Computed values

Q: What does r²SCAN on HSE06 geometries give for a gallium-site vacancy in wurtzite gallium nitride (P6_3mc) (charge -2, spin 1/2, about Cs symmetry, nucleus: Ga with 4 N at 1.94 to 1.96 Å, 4.74 Å from the atom with the most spin, mean of 2 alike)?
A: The ⁶⁹Ga quadrupole coupling constant is 2.97 MHz and the Voronoi atomic spin population ρ is 0.003 electrons.